First-principles data

With DFT-r2SCAN, we obtain for Ca3MnN3 in Cmcm a mass density of 3.39 g cm⁻³, a signed distance to the hull of all other phases (positive above) of -48 meV per atom and an atomisation energy per atom of 4.45 eV atom⁻¹.
With r2SCAN+D4, we obtain for Ag15Li3IBr17 in P31m a mass density of 5.09 g cm⁻³ and a signed distance to the hull of all other phases (positive above) of 67 meV per atom.
With DFT-r2SCAN, we obtain for PaCsAs2 in P6_3/mmc a mass density of 6.39 g cm⁻³, a signed distance to the hull of all other phases (positive above) of -87 meV per atom and an atomisation energy per atom of 4.21 eV atom⁻¹.
With r2SCAN+rVV10, we obtain for VTc2Sb in Fm-3m a mass density of 10.23 g cm⁻³, a signed distance to the hull of all other phases (positive above) of 59 meV per atom, an atomisation energy per atom of 5.47 eV atom⁻¹ and a DOS at EF of 0.31 per eV per atom.